First-principles data

PBEsol gives triclinic Ag₂SnAsSe₄ (space group P1, no. 1) a density of states within about 0.4 eV of the Fermi level of 0.371 states/eV per atom.

r2SCAN predicts that tetragonal Lu₆InPbC₂ (space group P4/mmm, no. 123) (2 + 2 superlattice) has a density of states within about 0.4 eV of the Fermi level of 0.276 states/eV per atom.

r2SCAN predicts that tetragonal Ba₂Mg₄Au₂ZnCd (space group P4mm, no. 99) (1 + 1 superlattice) has a density of states within about 0.4 eV of the Fermi level of 0.616 states/eV per atom.

HSE06 predicts that WC-type ruthenium monoboride has a density of states within about 0.4 eV of the Fermi level of 0.205 states/eV per atom.

PBEsol predicts that orthorhombic AgPSe (space group Pnma, no. 62) (remark: doubtful: the average over energy may be far from the value at the Fermi level itself, and can even change the other way) has a density of states within about 0.4 eV of the Fermi level of 0.163 states/eV per atom.

MGGAC gives InGaAl2N3P (space group R3m) (1 + 1 superlattice) a density of states within about 0.4 eV of the Fermi level of 0.102 states/eV per atom.

SG4 predicts that B2 PdCu has a density of states within about 0.4 eV of the Fermi level of 1.178 states/eV per atom.

PBEsol gives cubic LaCd₃ (space group Fm3̄m, no. 225) a density of states within about 0.4 eV of the Fermi level of 0.426 states/eV per atom.

HSE06 predicts that orthorhombic Hf₂TeSe (space group Pmc2₁, no. 26) has a density of states within about 0.4 eV of the Fermi level of 0.243 states/eV per atom.

r2SCAN gives tetragonal Nb₂Co₂In (space group P4/mbm, no. 127) a density of states within about 0.4 eV of the Fermi level of 0.662 states/eV per atom.

r2SCAN gives In2Au4BiSb (space group Amm2) (1 + 1 superlattice) a density of states within about 0.4 eV of the Fermi level of 0.369 states/eV per atom.

LDA predicts that 1T-VTe2 (space group P-3m1) has a density of states within about 0.4 eV of the Fermi level of 0.849 states/eV per atom, a spin polarisation near the Fermi level of 8.79 % and a largest spin moment on one atom of 0.439 μB.

r²SCAN+rVV10 predicts that hexagonal NbTaAl (space group P6₃/mmc, no. 194) has a density of states within about 0.4 eV of the Fermi level of 0.661 states/eV per atom.

r2SCAN predicts that tetragonal Mn₂CoRhZn₄ (space group P4/mmm, no. 123) (1 + 1 superlattice) has a density of states within about 0.4 eV of the Fermi level of 0.419 states/eV per atom, a spin polarisation near the Fermi level of -34.11 %, a largest spin moment on one atom of 3.993 μB and an orbital moment of the most magnetic element of 0.003 μB.

optB86b-vdW predicts that HfNbSi2C4 (space group Pm) (1 + 1 superlattice) has a density of states within about 0.4 eV of the Fermi level of 0.287 states/eV per atom.

r²SCAN+D3(BJ)-ATM gives rhombohedral Hf₃Nb₃Sn₂ (space group R32, no. 155) (1 + 1 superlattice) a density of states within about 0.4 eV of the Fermi level of 1.173 states/eV per atom.